First-principles data

At the PET-OMat-S (machine-learned potential) level, BaCuZnGe2 (space group I-4m2) shows a shear modulus (VRH average) of 23.86 GPa, a modulus of elasticity (Hill average) of 62.92 GPa, an elastic constant C11 of 105.2 GPa, an elastic constant C12 of 29.94 GPa, an elastic constant C13 of 41.79 GPa and an elastic constant C33 of 83.85 GPa.